DFT results

amorphous InGaZnO4 (cooled at 270 K/ps), Zn atom (bonded to 4 O; 3.74 Å from the defect) at interstitial H (charge -1; as a hydroxyl; nearest metals Ga at 2.2 Å, Ga at 2.3 Å, Ga at 2.6 Å, Zn at 2.7 Å and Ga at 2.8 Å) by LAK on r2SCAN geometries (remark: such values missed their lab check; a learned potential made the glass; metals trap two of the electrons, and in HSE06 such forms are almost never as stable as charge +1; includes a lasting rearrangement of the glass) -> electric quadrupole interaction constant C_Q(⁶⁷Zn) 13.3 MHz